DFT results

When Bi2FeTa6 (space group P-62m, hexagonal) (on the lattice of Ta6FeSb2) is calculated with AM05, the density of states within about 0.2 eV of the Fermi level is 0.611 states/eV per atom.
When Fe3Ni (space group R-3m) is calculated with r²SCAN (remark: doubtful: two programs disagree under PBEsol), the density of states within about 0.2 eV of the Fermi level is 0.544 states/eV per atom.
We ran LDA on Ti3S3Se2Te (space group P3m1) and found that its density of states within about 0.2 eV of the Fermi level is 0.648 states/eV per atom.
When Sn3In2Cu3 (space group R-3m, rhombohedral) (on the lattice of Ag3In2Sn3) is calculated with r2SCAN+rVV10 (remark: doubtful), the density of states within about 0.2 eV of the Fermi level is 0.344 states/eV per atom.
When Cu2NiTaTi (space group P4/nmm, tetragonal) (-1.2% biaxial strain in the (110) plane) is calculated with r²SCAN, the density of states within about 0.2 eV of the Fermi level is 0.468 states/eV per atom, the energy relative to the unstrained cell is 4.989 meV/atom and the mean in-plane stress, positive in tension is -4.414 GPa.
We ran r²SCAN on Rh3Mn2P (space group P-3m1, trigonal) and found that its density of states within about 0.2 eV of the Fermi level is 0.293 states/eV per atom, its spin polarisation near the Fermi level is 89.61 % and its largest spin moment on one atom is 3.844 μB.
We ran r²SCAN on ScPt6Cd (space group P4/mmm) (on the lattice of ScPt6Zn) and found that its density of states within about 0.2 eV of the Fermi level is 0.770 states/eV per atom, its shear modulus (Hill average) is 97.09 GPa, its Young's modulus (Hill average) is 259.5 GPa, its elastic constant C11 is 358.3 GPa, its elastic constant C12 is 209.2 GPa and its elastic constant C13 is 221.7 GPa.
When Al5CuPtCo (space group P4mm, tetragonal) is calculated with PBEsol, the density of states within about 0.2 eV of the Fermi level is 0.439 states/eV per atom, the spin polarisation near the Fermi level is 9.49 % and the largest spin moment on one atom is 0.206 μB.